Computed values

Within r²SCAN+U, a neutral O vacancy in Li3VO4 [I-42m] is found to have a change in net magnetic moment per vacancy of 0.00 μ_B. The neutral boron vacancy in Zr₄BN [Imma, orthorhombic] was studied in DFT (r2SCAN), where its change in net magnetic moment per vacancy equals 0.00 μ_B. Within r²SCAN+rVV10, a neutral Ag vacancy in chalcopyrite AgInSe2 [I-42d] is found to have a change in net magnetic moment per vacancy of 0.00 μ_B. Within r²SCAN+rVV10, the neutral arsenic vacancy in Cs₆RbSiAs₇S₁₅ [P1, triclinic] is found to have a change in net magnetic moment per vacancy of 1 μ_B. The neutral tellurium vacancy in Cu₂GaAlTe₄ [I-4, tetragonal] was studied in r²SCAN+rVV10, where its change in net magnetic moment per vacancy equals 0.00 μ_B. A neutral Hf vacancy in ZnHfN2 [Pna21] was studied in DFT (r2SCAN), where its change in net magnetic moment per vacancy equals 2 μ_B. Within r²SCAN+rVV10, the neutral magnesium vacancy in Mg₂PdTe₂ [I-42d, tetragonal] is found to have a change in net magnetic moment per vacancy of 0.00 μ_B. The neutral selenium vacancy in Ba₂Mg₂As₂Se [R-3m, rhombohedral] was studied in DFT (r2SCAN), where its change in net magnetic moment per vacancy equals 0.92 μ_B.